Calculated properties

r2SCAN molecular dynamics gives the recoil ejection of SiHF from the surface of Si0.5Ge0.5(100)-(2×1), with one H on each dimer atom, then modified (added HF: 0.8 per nm²) (kick along the outward normal to the group SiHF as a whole, which has 2 Si-Si bonds to the surface and whose Si lies 1.47 Å below the highest atom, 1.22 nm² cell at 0 K, one trajectory after a recoil of 7.019 eV) a sphere-integrated magnetic moment on the SiHF fragment after 151.3 fs of 0.00 μB.